Calculated properties

Crystal, Space group, Case, Theory, Result
Co3NiP4, No. 6, "V_P[0] (next to 4 Co and 2 Ni), 32-atom cell, from the pure elements", GGA-PBEsol, E_form 0.94 eV
Co2Pt4CuAl (010) surface, No. 8, 6.8 Å film, GGA-PBEsol, DOS near EF (about ±0.2 eV) 1.114 states/eV per atom; spin polarization near the Fermi level -47.00 %; maximum local spin moment 1.945 μB
lutetium fluoride (LuF3), No. 221, "Ca_Lu, 1 in 8", r²SCAN, "unit-cell parameter a 4.256 Å; doped-site bond distance d_avg, averaged over the 6 nearest neighbours 2.224 Å; volume change per atom -0.659 %"
BeAg2SnS4 (100) surface, No. 121, 7.9 Å film, HSE, calculated electronic band gap 1.60 eV